DFT results

Crystal	Space group	System	Theory	Remark	E(+2/+1) - E$_{VBM}$ [eV]	E$_{CBM}$ - E(+2/+1) [eV]
4H-SiC	P63mc	As on Si's site next to Cl on C's site, on the hexagonal site of Si and the quasi-cubic site of C, net spin 0 μB at charge +2 and 1 μB at charge +1, in a metastable form at charge +1	r2SCAN	this method missed its lab check	1.93	0.68